Calculated properties

crystal & space group & method & remark & net magnetic moment [μB per atom] \\
\hline
Ca$_{2}$Pd$_{12}$Ge$_{7}$ & P$\bar{6}$ & r2SCAN & - & 0.00 \\
LaCu$_{3}$Al$_{2}$ & Cmmm & r2SCAN & - & 0.00 \\
MgPt$_{2}$Ge & Cmcm & r2SCAN & - & 0.00 \\
LaBiOS$_{2}$ & P4/nmm & vdW-DF3-opt2 & - & 0.00 \\
half-Heusler MgPdSb & - & r2SCAN & - & 0.00 \\
ZrVGe & P4/nmm & r2SCAN & - & 0.00 \\
RhPt & R-3m & r2SCAN & - & 0.00 \\
Bi$_{3}$S$_{4}$ & R$\bar{3}$m & r2SCAN+D4 & - & 0.00 \\
CoScTe & F$\bar{4}$3m & r2SCAN+rVV10 & - & 0.00 \\
Ag$_{18}$Bi$_{5}$IrSe$_{18}$ & P1 & r2SCAN+rVV10 & - & 0.00 \\
Gd$_{3}$Y$_{5}$O$_{12}$ & R$\bar{3}$ & r2SCAN & the magnetic order is undecided & 0.00 \\
BiGaS$_{3}$ & P2$_{1}$/c & r2SCAN+rVV10 & - & 0.00 \\
YTc$_{2}$ & P6$_{3}$/mmc & r2SCAN+rVV10 & - & 0.00 \\
MgFeGe & P4/nmm & r2SCAN & - & 0.84 \\
Lu2NiIn2Sn4 & Cmmm & r2SCAN & - & 0.00 \\
high-temperature lanthanum borate & - & HSE06 & - & 0.00 \\